DFT results

dehydrated a-SiO2 (strained, exposed Si sites, 1.4 free OH nm⁻²), surface Si atom (bonded to 4 O, and to N of the adsorbate; 1.5 Å below the adsorbate-free surface's top heavy atom) beside intact adsorbed HNMe2, θ = 0.69 nm⁻²
functional: PBEsol ΔSCF on r2SCAN+rVV10 geometries
remark: its lab check passed, but had no case like this; one small patch, and a learned potential made the glass; the surface is metastable, as it has a lower form
Si 2p3/2 XPS binding energy referred to the vacuum level of the surface before adsorption and calibrated to a single measured peak: 108.90 eV
Si 2p3/2 chemical shift referenced to the substrate's own Si 2p3/2 line: 0.33 eV

adsorbate-free Si(100) with buckled Si-Si dimers in a p(2×2) arrangement, surface Si atom (bonded to 3 Si, and to Zr of the adsorbate; 0.2 Å below the adsorbate-free surface's top heavy atom; one of 2 alike) beside intact adsorbed ZrCl4, θ = 0.85 nm⁻²
functional: r2SCAN ΔSCF on r2SCAN+rVV10 geometries
remark: its lab check passed, but had no case like this; partly dissociated, with a bond stretched by over 18%; at best metastable, as a reacted form is lower
Si 2p3/2 XPS binding energy referred to the vacuum level of the surface before adsorption and calibrated to a single measured peak: 103.52 eV
Si 2p3/2 chemical shift referenced to the substrate's own Si 2p3/2 line: -0.73 eV
initial-state component of the Si 2p3/2 binding energy shift with respect to the substrate line: -0.60 eV
Si 2p3/2 final-state shift vs. the substrate line: -0.13 eV